compound, symmetry, system, functional, remark, formation energy of a close antisite pair [eV]
TiSnO4, I41md, "Sn and Ti on each other's sites, charge: 0", DFT-r2SCAN, -, -0.26
monoclinic WAl4, "Cm, no. 8", "Al_W–W_Al double antisite, charge: 0", DFT-r2SCAN, -, 1.17
hexagonal Co2Al5, "P63/mmc, no. 194", "Al_Co–Co_Al double antisite, charge: 0", DFT-r2SCAN, -, 1.89
anticotunnite dimagnesium silicide, -, "Mg_Si–Si_Mg double antisite, charge: 0", DFT-r2SCAN, -, 2.12
tetragonal Ta4N5, "I4/m, no. 87", "N_Ta–Ta_N double antisite, charge: 0", DFT-r2SCAN, "ends as another defect, in which an exchanged atom lies far from the site that it was given", 6.31
cubic HfMn, "Fd-3m, no. 227", "Hf_Mn–Mn_Hf double antisite, charge: 0", DFT-r2SCAN, -, 1.18
orthorhombic TaW3, "Cmcm, no. 63", "Ta_W–W_Ta double antisite, charge: 0", DFT-r2SCAN, -, 0.00
tetragonal Cu2BeSiS4, "I-42m, no. 121", "Be_Cu–Cu_Be double antisite, charge: 0", DFT-r2SCAN, -, 0.13
monoclinic SrYBS4, "P21/m, no. 11", "Sr_Y–Y_Sr double antisite, charge: 0", DFT-r2SCAN, "Another defect let the crystal relax to a form that is 3 meV per atom lower, so the crystal is unstable at 0 K, and these numbers are for the undistorted form", 1.17
trigonal Bi2Mg4O9, "P-3c1, no. 165", "Bi_Mg–Mg_Bi double antisite, charge: 0", DFT-r2SCAN, -, 2.20
2H-YCuO2, -, "Cu_Y–Y_Cu double antisite, charge: 0", DFT-r2SCAN, "ends as another defect, in which an exchanged atom lies far from the site that it was given", 2.94
güggenite (Cu2MgO3), -, "Cu_Mg–Mg_Cu double antisite, charge: 0", DFT-r2SCAN, -, 0.82
monoclinic C6O10N10F2, "P21/c, no. 14", "F_O–O_F double antisite, charge: 0", r2SCAN+rVV10, -, 0.32
Li2RhGa, F-43m, "Li and Rh on each other's sites, charge: 0", DFT-r2SCAN, -, 0.41
MAX-phase Zr2InN, -, "In_Zr–Zr_In double antisite, charge: 0", DFT-r2SCAN, -, 3.72
Gd2Mo3O12, Pba2, "Gd and Mo on each other's sites, charge: 0", DFT-r2SCAN, -, 5.47